ordered CaGe0.5Si0.5N2 (space group I-4)
functional: G₀W₀@r2SCAN, before the exciton
calculated G0W0 band gap without excitonic effects: 5.40 eV

KSeH (space group P21/m)
functional: G₀W₀@r2SCAN, before the exciton
calculated G0W0 band gap without excitonic effects: 5.20 eV

Cs4P2O7 (space group C2/m)
functional: G₀W₀@r2SCAN, before the exciton
calculated G0W0 band gap without excitonic effects: 7.70 eV

Ga2(BO3)F3 (space group P31c)
functional: G₀W₀@r2SCAN, before the exciton
calculated G0W0 band gap without excitonic effects: 7.78 eV

Rb2SiS3 (space group C2/m)
functional: G₀W₀@r2SCAN, before the exciton
calculated G0W0 band gap without excitonic effects: 5.14 eV

alpha-titanium nitride bromide
functional: G₀W₀@r2SCAN, before the exciton
calculated G0W0 band gap without excitonic effects: 1.51 eV

NaBaTeF (space group P4/nmm)
functional: G₀W₀@r2SCAN, before the exciton
calculated G0W0 band gap without excitonic effects: 4.48 eV

InCl (space group Cmcm)
functional: G₀W₀@r2SCAN, before the exciton
calculated G0W0 band gap without excitonic effects: 2.14 eV

BaMgAsH (space group P3m1)
functional: G₀W₀@r2SCAN, before the exciton
calculated G0W0 band gap without excitonic effects: 2.93 eV

K2P4O11 (space group C2)
functional: G₀W₀@r2SCAN, before the exciton
calculated G0W0 band gap without excitonic effects: 9.42 eV

Pb3Mg3(TeO6)(PO4)2 (space group P321)
functional: G₀W₀@r2SCAN, before the exciton
calculated G0W0 band gap without excitonic effects: 5.76 eV

phenakite-type dilithium tetrafluoroberyllate
functional: G₀W₀@r2SCAN, before the exciton
calculated G0W0 band gap without excitonic effects: 13.29 eV

tetragonal sodium tetrathiophosphate (space group P-421c)
functional: G₀W₀@r2SCAN, before the exciton
calculated G0W0 band gap without excitonic effects: 4.48 eV

LiBePO4 (lithium beryllium phosphate) (space group Pc)
functional: G₀W₀@r2SCAN, before the exciton
calculated G0W0 band gap without excitonic effects: 10.18 eV

perovskite caesium calcium fluoride
functional: G₀W₀@r2SCAN, before the exciton
calculated G0W0 band gap without excitonic effects: 11.40 eV

ScHBrCl (space group P63mc)
functional: G₀W₀@r2SCAN, before the exciton
calculated G0W0 band gap without excitonic effects: 4.70 eV

Li3TaS4 (space group I-42m)
functional: G₀W₀@r2SCAN, before the exciton
calculated G0W0 band gap without excitonic effects: 4.67 eV

NaSrBr3 (space group R-3)
functional: G₀W₀@r2SCAN, before the exciton
calculated G0W0 band gap without excitonic effects: 7.30 eV

Ga5Al(BO3)6 (space group P-3)
functional: G₀W₀@r2SCAN, before the exciton
calculated G0W0 band gap without excitonic effects: 7.48 eV

Ba2AlH7 (space group C2/c)
functional: G₀W₀@r2SCAN, before the exciton
calculated G0W0 band gap without excitonic effects: 5.06 eV

Sr2LuSbO6 (space group R-3)
functional: G₀W₀@r2SCAN, before the exciton
calculated G0W0 band gap without excitonic effects: 6.19 eV

triclinic CaGe2O5
functional: G₀W₀@r2SCAN, before the exciton
calculated G0W0 band gap without excitonic effects: 5.47 eV

Na3AsS4 (sodium tetrathioarsenate) (space group P-421c)
functional: G₀W₀@r2SCAN, before the exciton
calculated G0W0 band gap without excitonic effects: 3.62 eV

CsCaAs (space group P4/nmm)
functional: G₀W₀@r2SCAN, before the exciton
calculated G0W0 band gap without excitonic effects: 2.60 eV

CaAlBO4 (space group Pnma)
functional: G₀W₀@r2SCAN, before the exciton
calculated G0W0 band gap without excitonic effects: 8.23 eV

CaSiF6 (space group R-3)
functional: G₀W₀@r2SCAN, before the exciton
calculated G0W0 band gap without excitonic effects: 13.08 eV

NaHS (sodium sulfhydrate) (space group P21/m)
functional: G₀W₀@r2SCAN, before the exciton
calculated G0W0 band gap without excitonic effects: 5.86 eV

Ag2HgI4 (silver mercuric iodide) (space group I-4)
functional: G₀W₀@r2SCAN, before the exciton
calculated G0W0 band gap without excitonic effects: 2.57 eV

YScCl6 (space group R3)
functional: G₀W₀@r2SCAN, before the exciton
calculated G0W0 band gap without excitonic effects: 7.12 eV

ordered NaTa0.5Nb0.5O3 (space group R3)
functional: G₀W₀@r2SCAN, before the exciton
calculated G0W0 band gap without excitonic effects: 6.57 eV

cubic BaZrO3 (space group Pm-3m)
functional: G₀W₀@r2SCAN, before the exciton
calculated G0W0 band gap without excitonic effects: 5.16 eV

H2·H2O (space group P41212)
functional: G₀W₀@r2SCAN, before the exciton
calculated G0W0 band gap without excitonic effects: 11.96 eV